molybdenum on the silicon site near the a-SiO2/1L-MoS2 interface, 4.2 Å into the amorphous SiO2 from interface 2, at a site bonded to 4 O, Fermi level at the VBM of monolayer MoS2, against bcc Mo and Si; HISS (remark: one site in one model; a hybrid's energy for a metal is a doubtful reference; not checked against measurements); E^f (q = +1) 4.17 eV; E^f (q = 0) 4.50 eV
Al(Me-amd)Cl adsorbed on Al-terminated Ni2Al3(10-11), Me-amd: N,N'-dimethylacetamidinate; rev-vdW-DF2 (remark: this method missed its lab check); E_form (ref. Al(s), CH4(g), NH3(g), HCl(g), H2(g)) -0.06 eV
Al(hfac)Cl adsorbed on Al/Cu-terminated η2-CuAl(001) (axes b < c < a), hfac: hexafluoroacetylacetonate; RPBE//rev-vdW-DF2 (remark: the same calculation in rev-vdW-DF2 missed its lab check); ΔEf relative to Al(s), HCl(g), H2O(g), CH4(g), HF(g) and H2(g) 7.68 eV
As replacing Ga near the interface between an Al2O3 overlayer and cation-terminated In0.5Ga0.5As(001), 3.1 Å into the In0.5Ga0.5As from interface 1, the upper cation-terminated (001) face of In0.5Ga0.5As against Al2O3, at a site bonded to 4 As, Fermi level at the VBM of In0.5Ga0.5As, against grey As and α-Ga; hybrid DFT (HSE06) (remark: one site in one model; the defect moves or rebonds away from this site; a hybrid's energy for a metal is a doubtful reference; not checked against measurements); E^f (q = 0) 2.15 eV
fluorine incorporated in place of oxygen in the amorphous Ga2O3 network, mean across sites, EF at CBM, reservoirs ½F2 and ½O2; DFT (r2SCAN) (remark: a learned potential made the glass; not checked against measurements); defect formation energy E^f[X^q] for q = +1 0.08 eV
CHCHN on Co/Si-terminated CoSi2(110); optB88-vdW//rev-vdW-DF2 (remark: the same calculation in rev-vdW-DF2 missed its lab check); E_f [CH4(g)/NH3(g)/H2(g) reference] 1.85 eV
O vacancy near the Al2O3/In-terminated InP(001) interface, 5.8 Å into the amorphous Al2O3 from interface 1, the upper cation-terminated (001) face of InP against Al2O3, at a site bonded to 3 Al, Fermi level at the VBM of InP, against O2 molecules; DFT (r2SCAN) (remark: one site in one model; a nearby site is lower; a lower state of another sort isn't counted; not converged with the cell's size; a lower structure may be missing; not checked against measurements); E^f (q = +2) 3.10 eV
one Cl atom replacing one O atom in amorphous In-Ga oxide (In:Ga atomic ratio 1:1), O site with d(O–Ga) = 1.83 Å and d(O–In) = 2.09, 2.10 Å in the defect-free cell, εF at CBM, μ = ½E(Cl2) and ½E(O2); HSE06 (relaxed in HSE06) (remark: a learned potential made the glass; not checked against measurements; one site in one model; includes a lasting rearrangement of the glass); defect formation energy E^f[X^q] for q = +1 1.47 eV
oxygen vacancy (V_O) close to the interface between amorphous La2O3 and amorphous HfO2, d = 5.7 Å into a-La2O3 from interface 1, 4 La nearest neighbors, EF − EV(a-La2O3) = 0, O2-molecule chemical potential; HISS (remark: one site in one model; a nearby site is lower; a lower state of another sort isn't counted; not converged with the cell's size; not checked against measurements); E^f (q = +1) 1.92 eV
Ge on Ga's site near the interface of amorphous Al2O3 on amorphous InGaZnO4, 0.2 Å into the amorphous InGaZnO4 from interface 2, at a site bonded to 5 O, Fermi level at the VBM of amorphous InGaZnO4, against Ge and α-Ga; hybrid DFT (HSE06) (remark: one site in one model; a hybrid's energy for a metal is a doubtful reference; not checked against measurements); E^f (q = +1) -1.80 eV
F interstitial in amorphous In-Ga-Zn-O (In:Ga:Zn = 2:1:1), site where it relaxes to a fluoride ion in charge state -1, F coordinated to two In atoms at 2.22 and 2.23 Å, EF at the CBM, relative to ½F2; DD-PBE0 (remark: a learned potential made the glass; not checked against measurements; one site in one model); defect formation energy E^f[X^q] for q = -1 -3.52 eV
O adatom on Mo(321) precovered with 2.7 CH2CHCH2 per nm², slab cell with a surface area of 1.11 nm²; RPBE//rev-vdW-DF2 (remark: the same calculation in rev-vdW-DF2 missed its lab check on clean surfaces); formation energy relative to H2O(g) and H2(g) -1.25 eV; change in adsorption energy relative to the clean surface (positive = weaker binding) 0.17 eV
HfI on Hf/N-terminated HfN(100); RPBE//rev-vdW-DF2 (remark: the same calculation in rev-vdW-DF2 missed its lab check); reaction energy of formation from solid hafnium, gaseous HI and gaseous H2 -0.33 eV
SiHCl2 adsorbed on Si-terminated tetragonal WSi2(112) precovered with 14.5 F per nm², 1.24 nm² cell; RPBE//rev-vdW-DF2 (remark: the same calculation in rev-vdW-DF2 missed its lab check on clean surfaces; the surface itself rearranges; the layer rearranges into a higher form than its reference, and a lower one may exist; the layer has a lower arrangement that the search missed; may include a further rebuilding of the surface); E_f [HCl(g)/SiH4(g)/H2(g) reference] -0.39 eV
N replacing O near the interface of an amorphous Al2O3 layer on amorphous In3GaZn2O8, 6.9 Å into the amorphous In3GaZn2O8 from interface 1, at a site bonded to 1 Ga + 1 In + 2 Zn, Fermi level at the VBM of amorphous In3GaZn2O8, against N2 molecules and O2 molecules; DFT (r2SCAN) (remark: one site in one model; includes a wider rearrangement of the stack; not converged with the cell's size; its depth differs with its charge; not checked against measurements); E^f (q = +4) 1.11 eV
COOH on C2H5/Ru(10-15) at a precoverage of 5.9 C2H5/nm², slab cell with a surface area of 1.35 nm²; rev-vdW-DF2 (remark: this method missed its lab check on clean surfaces; the layer rearranges into a higher form than its reference, and a lower one may exist; the layer has a lower arrangement that the search missed; the search may have missed a lower arrangement of the layer); E_f [H2O(g)/CH4(g)/H2(g) reference] 1.38 eV; change in adsorption energy relative to the clean surface (positive = weaker binding) 0.61 eV
CH3CHCHC/C54-TiSi2(131) (Si/Ti-terminated, axis convention a < b < c); RPBE//rev-vdW-DF2 (remark: the same calculation in rev-vdW-DF2 missed its lab check); formation energy relative to CH4(g) and H2(g) 4.39 eV
SiF3 on the (100) surface of iridium; optB88-vdW//rev-vdW-DF2 (remark: the same calculation in rev-vdW-DF2 missed its lab check); E_f [HF(g)/SiH4(g)/H2(g) reference] -5.40 eV
H atom on the mixed Ni/Si-terminated NiSi(111) surface bearing 5.2 CH3/nm², slab cell with a surface area of 1.16 nm²; r2SCAN+rVV10//rev-vdW-DF2 (remark: the same calculation in rev-vdW-DF2 missed its lab check on clean surfaces); formation energy E_f with respect to gaseous H2 -0.01 eV; change in adsorption energy relative to the clean surface (positive = weaker binding) 0.73 eV
Me-amd adsorbed on Si-terminated NiSi2(111) precovered with 15.6 Si per nm², 1.15 nm² cell, Me-amd: N,N'-dimethylacetamidinate; rev-vdW-DF2 (remark: this method missed its lab check on clean surfaces; the surface itself rearranges; the layer rearranges into a lower form than its reference); E_f [CH4(g)/NH3(g)/H2(g) reference] 2.72 eV
CFCCHC(CF2)O adsorbed on Al/Cu-terminated θ-CuAl2(101); RPBE//rev-vdW-DF2 (remark: the same calculation in rev-vdW-DF2 missed its lab check; the surface itself rearranges); E_f (vs. H2O(g), CH4(g), HF(g), H2(g)) 10.99 eV
AlH(CH3)/RhAl(110) adsorption system (Al/Rh-terminated, 3.0 CH2CHCH2/nm² preadsorbed), slab cell with a surface area of 1.01 nm²; rev-vdW-DF2 (remark: this method missed its lab check on clean surfaces); formation energy relative to Al(s) and CH4(g) -1.08 eV
O vacancy near the Al2O3/As-terminated GaAs(001) interface, 2.2 Å into the amorphous Al2O3 from interface 1, the upper As-terminated (001) face of GaAs against Al2O3, at a site bonded to 4 Al, Fermi level at the VBM of GaAs, against O2 molecules; DFT (r2SCAN) (remark: one site in one model; includes a wider rearrangement of the stack; not checked against measurements); E^f (q = +1) 6.23 eV
near-interfacial Zn_i defect in an a-Al2O3/a-InGaZn4O7 stack, 0.7 Å into the amorphous Al2O3 from interface 1, bonded to 4 O at charge +2, Fermi level at the VBM of amorphous InGaZn4O7, against hcp Zn; DFT (r2SCAN) (remark: one site in one model; includes a wider rearrangement of the stack; not converged with the cell's size; not checked against measurements); E^f (q = +2) -3.51 eV
Ge vacancy near the SiO2/Ge(001) interface, in Ge, d = 3.4 Å from interface 1, site CN = 4 (Ge), EF − EV(Ge) = 0, referenced to Ge; hybrid DFT (HSE06) (remark: one site in one model; not checked against measurements); E^f (q = -4) 5.21 eV
one Cl atom replacing one O atom in amorphous Ga-Zn oxide (Ga:Zn atomic ratio 5:1), O site with bonds to Ga (1.81, 1.92 Å) and Zn (2.02 Å) before defect formation, εF at the CBM, μ = ½E(Cl2) and ½E(O2); hybrid DFT (HSE06) (remark: a learned potential made the glass; not checked against measurements; one site in one model; the ion has left its site, so it's more like an interstitial near a neutral vacancy; includes a lasting rearrangement of the glass); defect formation energy E^f[X^q] for q = -1 3.16 eV
N vacancy near the interface of SiO2 on Si3N4 (model 2), d = 4.9 Å into a-Si3N4 from interface 2, 3 Si nearest neighbors, EF − EV(a-Si3N4) = 0, N2-molecule chemical potential; DFT (r2SCAN) (remark: one site in one model; the carrier is trapped on other atoms nearby; its rebonding leaves an atom further out short of a bond; not checked against measurements); E^f (q = +2) 1.53 eV
near-interface Ga vacancy, SiO2 on (1-100) GaN, 3.4 Å into the GaN from interface 2, at a site bonded to 4 N, Fermi level at the VBM of GaN, against α-Ga; hybrid DFT (HSE06) (remark: one site in one model; a hybrid's energy for a metal is a doubtful reference; not checked against measurements); E^f (q = 0) 7.86 eV; E^f (q = -1) 9.38 eV; E^f (q = -2) 11.28 eV; E^f (q = -3) 13.83 eV
interstitial fluorine in amorphous In2O3, site where it relaxes to a fluoride ion in the -1 charge state, d(F–In) = 2.29, 2.29, 2.56 Å, EF = EC, μ_F = ½E(F2); DD-PBE0 (remark: a learned potential made the glass; not checked against measurements; one site in one model); defect formation energy E^f[X^q] for q = -1 -3.34 eV
interface-adjacent O interstitial in the Al2O3/GaN(0001) heterostructure, 3.8 Å into the amorphous Al2O3 from interface 1, the Ga face, (0001), of GaN against Al2O3, bonded to 2 Al + 1 Ga at charge 0, bonded to 2 Al + 1 Ga at charge -2, Fermi level at the VBM of GaN, against O2 molecules; HISS (remark: one site in one model; the defect moves or rebonds away from this site; not checked against measurements); E^f (q = 0) 0.62 eV; E^f (q = -1) 2.34 eV
H* on Si-terminated tetragonal MoSi2(112) pre-covered with 1.8 C6H6 nm⁻², slab cell with a surface area of 1.65 nm²; optB88-vdW//rev-vdW-DF2 (remark: the same calculation in rev-vdW-DF2 missed its lab check on clean surfaces; an adsorbed state may be short-lived); formation energy E_f with respect to gaseous H2 -0.38 eV
interstitial H near the interface of orthorhombic HfO2(100) on amorphous Al2O3, 3.5 Å into the amorphous Al2O3 from interface 1, bonded to 1 O at charge +1, bonded to 2 Al at charge -1, Fermi level at the VBM of orthorhombic HfO2, against H2 molecules; DFT (r2SCAN) (remark: one site in one model; its depth differs with its charge; not checked against measurements); E^f (q = +1) -2.35 eV